DFT results

formula & space group & system & theory & remark & lowest optical phonon at the zone centre (negative if imaginary) [cm⁻¹] \\
\hline
InAuPd$_{2}$ & P4/mmm & - & PET-OMat-S (machine-learned potential) & - & 90.86 \\
Sc2Y2GaN5 & R-3m & - & DFT-PBEsol & - & 78.19 \\
In$_{3}$Lu$_{3}$Se$_{2}$S$_{4}$ & P1 & - & DFT-PBEsol & - & 16.57 \\
trigonal selenium & - & +1.5% [11$\bar{2}$0] uniaxial strain & rev-vdW-DF2 & - & 120.7 \\
SnCuPd$_{2}$ & P4/mmm & P = 4 GPa & DFT-HSE06 & - & 109.7 \\
SnSr$_{3}$H$_{2}$ & Cmcm & - & PET-OMat-S (machine-learned potential) & - & 45.46 \\
FeCo4Si2 & R-3m & - & PET-OMat-S (machine-learned potential) & - & 154.4 \\
Bi$_{4}$Au$_{4}$Ca & I4/m & - & DFT-PBEsol & - & 31.05 \\
SnNi$_{2}$La$_{2}$SiC$_{2}$ & P4mm & - & DFT-PBEsol & - & 86.73 \\
Pt$_{4}$LaBa & F$\bar{4}$3m & - & MACE-MPA-0 (machine-learned potential) & - & 77.37 \\
RhNi$_{4}$La$_{2}$B$_{4}$ & Fmmm & - & MACE-MPA-0 (machine-learned potential) & doubtful: it relaxed to a cell whose proportions differ from the given one's by over 8% & 85.12 \\
Mo$_{4}$TaTi & F$\bar{4}$3m & - & SevenNet-0 (machine-learned potential) & - & 48.43 \\
Ni$_{2}$YGe & P6$_{3}$/mmc & - & PET-OMat-S (machine-learned potential) & - & 85.75 \\
FeCr & Pmma & - & DFT-PBEsol & - & -42.16 \\
Bi$_{2}$Ga$_{2}$Ca & P6$_{3}$/mmc & - & MACE-MPA-0 (machine-learned potential) & - & 25.33 \\
Co$_{3}$Fe$_{2}$V$_{2}$ & R3m & - & SevenNet-0 (machine-learned potential) & - & 43.10 \\